{"compound": "amorphous InGaZnO4", "system": "Ga atom (bonded to 4 O; to 5 O without the defect; 2.43 Å from the defect) at an O vacancy holding one H (charge +1; as H on metal; the missing O was bonded to 1 In and 3 Ga; nearest metals Ga at 2.0 Å, Ga at 2.3 Å, Ga at 2.4 Å, In at 2.5 Å and Ga at 3.7 Å)", "method": "DFT (r2SCAN)", "remark": "such values missed their lab check; a learned potential made the glass", "⁷¹Ga quadrupole coupling C_Q (eQV_zz/h) [MHz]": 31.7, "electric-field-gradient (EFG) asymmetry η": 0.28}
{"compound": "amorphous Ga₂O₃", "system": "Ga atom (bonded to 5 O; 2.45 Å from the defect) at interstitial H (charge -1; as a hydroxyl; nearest metals Ga at 2.4 Å, Ga at 2.7 Å, Ga at 3.6 Å, Ga at 3.7 Å and Ga at 3.7 Å)", "method": "HSE06 on r²SCAN geometries", "remark": "such values missed their lab check; a learned potential made the glass; metals trap two of the electrons, and in HSE06 such forms are almost never as stable as charge +1", "⁷¹Ga quadrupole coupling C_Q (eQV_zz/h) [MHz]": 9.5}
{"compound": "amorphous In-Ga-Zn-O (In:Ga:Zn = 4:2:3)", "system": "Ga atom (bonded to 4 O; 3.88 Å from the defect) at interstitial H (charge +1; as a hydroxyl; nearest metals Zn at 2.3 Å, Zn at 2.4 Å, Zn at 2.8 Å, In at 2.9 Å and Zn at 2.9 Å)", "method": "HSE06 on r²SCAN geometries", "remark": "such values missed their lab check; a learned potential made the glass; the sign means little, as η is near 1", "⁷¹Ga quadrupole coupling C_Q (eQV_zz/h) [MHz]": 10.6}
{"compound": "amorphous In-Ga-Zn-O (In:Ga:Zn = 2:1:1)", "system": "Ga atom (neighbours O at 1.82, 1.83, 1.85 and 1.98 Å; nearest metal In at 3.09 Å; 2.33 Å from the defect) at interstitial H (charge +1; as a hydroxyl; nearest metals Ga at 2.3 Å, Zn at 2.5 Å, In at 2.7 Å, Ga at 2.7 Å and Zn at 2.8 Å)", "method": "HSE06 on r²SCAN geometries", "remark": "such values missed their lab check; a learned potential made the glass", "⁷¹Ga quadrupole coupling C_Q (eQV_zz/h) [MHz]": 26.1, "electric-field-gradient (EFG) asymmetry η": 0.23}
{"compound": "amorphous Ga-Zn-O with Ga:Zn = 2:1", "system": "Ga atom (bonded to 4 O at 1.79 to 1.95 Å), quenched structure 1, no defects", "method": "LAK on r²SCAN geometries", "remark": "such values missed their lab check; a learned potential made the glass", "⁷¹Ga quadrupole coupling C_Q (eQV_zz/h) [MHz]": 15.5}
{"compound": "amorphous In-Ga-Zn-O (In:Ga:Zn = 1:3:2)", "system": "Ga atom (bonded to 4 O at 1.81 to 1.91 Å), quenched structure 1, no defects", "method": "LAK on r²SCAN geometries", "remark": "such values missed their lab check; a learned potential made the glass", "⁷¹Ga quadrupole coupling C_Q (eQV_zz/h) [MHz]": -21.8}
{"compound": "amorphous In-Ga-Zn-O (In:Ga:Zn = 2:3:1)", "system": "Ga atom (bonded to 5 O; 3.65 Å from the defect) at interstitial H (charge +1; as a hydroxyl; nearest metals Ga at 2.4 Å, Zn at 2.8 Å, In at 2.8 Å, In at 3.4 Å and In at 3.5 Å)", "method": "DFT (r2SCAN)", "remark": "such values missed their lab check; a learned potential made the glass", "⁷¹Ga quadrupole coupling C_Q (eQV_zz/h) [MHz]": 18.0, "electric-field-gradient (EFG) asymmetry η": 0.76}